DFT results

According to HSE06 on r²SCAN geometries, a Zn atom (bonded to 4 O; 2.46 Å from the defect) at interstitial H (charge -1; as H on metal; nearest metals Zn at 1.7 Å, In at 2.0 Å, Zn at 2.5 Å, Zn at 3.2 Å and In at 3.3 Å) in amorphous oxide of In and Zn in the atomic ratio 5:1 (remark: such values missed their lab check; a learned potential made the glass; usually not the lowest form at this charge) has a quadrupole coupling C_Q of ⁶⁷Zn of -18.7 MHz.
At the r²SCAN molecular dynamics level, one impact of a neutral 75 eV Ar atom on Si(100)-2×1 fully covered by Br-Si-Si-Br dimers (incident along the normal, aimed at a point 0.1 Å from the highest Si atom, on a line that passes 0.77 Å from Br 2.1 Å above the top and 0.10 Å from Si at the top, slab at 0 K, depths below the host's highest atom, negative above it) (remark: the total energy wasn't well conserved; one trajectory, not a mean) shows a kinetic energy of the projectile (at 19.6 fs) of 29.81 eV, a kinetic energy of the projectile (at 24.7 fs) of 35.61 eV, a kinetic energy of the projectile (at 66.2 fs) of 7.56 eV, a kinetic energy of the projectile (at 154 fs) of 3.97 eV, a kinetic energy of the projectile (at 212.4 fs) of 3.35 eV and a kinetic energy of the projectile (at 293.4 fs) of 3.52 eV.
At the HSE06 ΔSCF on r²SCAN+rVV10 geometries level, an Al atom (in C2H6Al; bonded to 2 C, and to Si of the surface) of the adsorbed product of the step Si-H* + AlMe3 → Si-AlMe2* + CH4 on Si0.5Ge0.5(100)-(2×1), with one H on each dimer atom (coverage 0.82 per nm²) (remark: not checked against measurements; one random arrangement of the alloy; the product may have lower forms) shows a core-level Al 2p3/2 binding-energy shift (relative to Al bonded to 3 C in gaseous AlMe3) of -1.31 eV.
At the transition-state theory on r²SCAN+rVV10 level, the reaction Ge-H* + InMe3 → Ge-Me* + InHMe2 (ligand's swap with surface hydrogen) on H-covered Ge(100)-(2×1) at 1 ML (one H per dimer atom) (1.28 nm² cell) (remark: not checked against measurements) shows a log10 of the rate of crossing the barrier in s⁻¹ (from the gas at 1 Torr, per free site, 100 °C) of -9.7, a log10 of the rate of crossing the barrier in s⁻¹ (from the gas at 1 Torr, per free site, 200 °C) of -7.7, a log10 of the rate of crossing the barrier in s⁻¹ (from the gas at 1 Torr, per free site, 300 °C) of -6.4, a log10 of the rate of crossing the barrier in s⁻¹ (from the gas at 1 Torr, per free site, 400 °C) of -5.4, a log10 of the rate constant of crossing the barrier in s⁻¹ (from the adsorbed state, 100 °C) of -3.9 and a log10 of the rate constant of crossing the barrier in s⁻¹ (from the adsorbed state, 200 °C) of -0.5.
At the harmonic transition-state theory on optB88-vdW//rev-vdW-DF2 level, the splitting of surface-bound Si$_{3}$H$_{8}$ into adsorbed SiH$_{3}$SiH$_{2}$SiH$_{2}$ and one hydrogen adatom on the silicon-terminated (112) face of tetragonal MoSi$_{2}$ precovered with 14.5 fluorine atoms per square nanometer (1.24 nm² cell) (remark: the same calculation in rev-vdW-DF2 missed its lab check on clean surfaces' barriers; the layer has a lower arrangement that the search missed; the barrier may be far too high, as the path may not begin at the reactant's lowest pose; the surface itself rearranges; counts from the reactant's rearranged layer; the top may be too high, as its layer is in a higher form than the reactant's; may include a further rebuilding of the surface) shows a log10 of the reaction probability per collision from the gas (300 °C, if the layer doesn't block it) of -14.0.
According to HISS, a regular hafnium–oxygen bond near the interface of HfO$_{2}$ on In-terminated InAs(001) (3.2 Å into the amorphous HfO2 from interface 1, the upper cation-terminated (001) face of InAs against HfO2, total charge 0, reaction: among the atoms of Hf-O + H2, a step that breaks In-O, In-O, O-Hf, O-Hf, Hf-O and H-H and forms In-O, In-H, O-Hf, O-H, O-Hf, Hf-O and Hf-O) (remark: one path at one site in one model; not checked against measurements) has an energy of the initial state relative to the neutral site alone and H2 in the gas of 0.36 eV and an energy of the final state relative to the neutral site alone and H2 in the gas of 0.77 eV.
According to r²SCAN+rVV10, polar o-phase HfO$_{2}$ (Pca2_1) doped with Mg on 3.12% of cation sites, with 1.56% of the O sites vacant for charge compensation and a further 3.12% vacant uncompensated (stress-free, one quasi-random Hf31MgO61 cell) (remark: not checked against measurements) has a lattice constant a of 5.221 Å, a lattice constant b of 5.010 Å and a lattice constant c of 5.040 Å.
At the RPBE//r²SCAN+rVV10 level, the reaction SiF4(g) → SiF3* + F* (dissociative adsorption) at the two atoms of one dimer (bare Si and bare Si) on otherwise H-covered cubic SiC(001)-2×1 (3C polytype) (1.52 nm² cell) (remark: r2SCAN+rVV10 missed its lab check on barriers) shows an activation barrier (from the adsorbed state) of 0.34 eV, a transition-state energy (relative to the separated reactants) of 0.50 eV, a reverse barrier of 2.44 eV and an overall barrier (largest rise from any state to a later one) of 0.50 eV.
At the r²SCAN+rVV10 level, model 4 of an O vacancy near the interface of SiO$_{2}$ on polar 4H-SiC faces (5.1 Å into the amorphous SiO2 from interface 1, the Si face, (0001), of 4H-SiC against SiO2, total charge 0, reaction: Si-Si + a free H atom → Si• + H-Si, or a bridge of H) (remark: one path at one site in one model; may include a change elsewhere in the stack; not checked against measurements) shows an energy of the transition state relative to the neutral site alone and a free H atom of -0.10 eV and an energy of the final state relative to the neutral site alone and a free H atom of -2.46 eV.
At the r²SCAN+rVV10 level, the reaction S-S + HBr → S-Br + H-S of one molecule with one S-S bond in a-GeS$_{2}$ (mean over 3 typical bonds) (remark: barely checked against measurements; a learned potential made the glass; probably about 0.2 eV too low, to judge by coupled cluster on molecules; many such bonds gave no path; at some sites a higher saddle may lie on the way) shows a transition-state energy (relative to the free gas and the empty glass) of 1.25 eV and an activation barrier (from the molecule's lowest state beside the bond) of 1.58 eV.
According to HSE06 hybrid DFT, the Li-B pair (Li$_{Al}$–B$_{Al}$) in wurtzite AlN (P6$_{3}$mc) (charge 0, spin 1, about C1 symmetry, nucleus: Al with 4 N at 1.87 to 1.91 Å, 3.03 Å from the atom with the most spin) has a quadrupole coupling eQVzz/h of ²⁷Al of 4.98 MHz, a field-gradient asymmetry η of 0.08, a net spin on the atom (in its Voronoi cell) of -0.001 electrons, a net s spin on the atom (in its PAW sphere) of -0.003 electrons, a net p spin on the atom (in its PAW sphere) of -0.005 electrons and a net d spin on the atom (in its PAW sphere) of 0.004 electrons.
At the HSE06+D3(BJ)//r²SCAN+rVV10 level, a Ga monomer on bare InAs(110) (remark: the same calculation in r2SCAN+rVV10 missed its lab check on metal adatoms) shows an adsorption energy from the free atom (negative if bound) of -2.005 eV.